compound, space group, case, functional, remark, ⁴⁷Ti hyperfine matrix eigenvalue with the smallest absolute value [MHz], ⁴⁷Ti principal hyperfine coupling constant (intermediate in magnitude) [MHz], principal titanium-47 hyperfine parameter of greatest magnitude [MHz], core spin-polarisation contribution to the ⁴⁷Ti Fermi contact term [MHz]
rutile (TiO₂), -, "Mg–vacancy defect pair (Mg(Ti)–V(O)), charge -1, spin 1/2, about C1 symmetry, nucleus: Ti with 6 O at 1.97 to 2.05 Å, with the most spin", hybrid DFT (HSE06), "hardly checked against measurements for such a metal; much of the isotropic part may be the PAW potential's error; the orbital term is left out, and may be large", 11.5, 22.7, 59.1, 50.4
MgO, Fm-3m, "N on O's site next to Ti on Mg's site, charge 0, spin 1/2, about C4v symmetry, nucleus: Ti with 1 N at 1.89 Å and 5 O at 2.13 to 2.20 Å, part of the defect and with the most spin", hybrid DFT (HSE06), "transition-metal guests' couplings missed their lab check; much of the isotropic part may be the PAW potential's error; the orbital term is left out, and may be large", 32.6, 32.6, 83.0, 58.7